DFT results

Within PBE, LiNaNbO<sub>6</sub>Ta [R3] (ε_[1-100] = -0.5%, uniaxial) is found to have a hole effective mass (harmonic mean over directions) of 2.961 m_0, a strain energy per atom of 0.184 meV/atom and a tension-positive uniaxial stress of -0.808 GPa.
Within PBE+D3(BJ), Br<sub>6</sub>CdGe [R3] (remark: doubtful) is found to have a hole effective mass (harmonic mean over directions) of 1.302 m_0.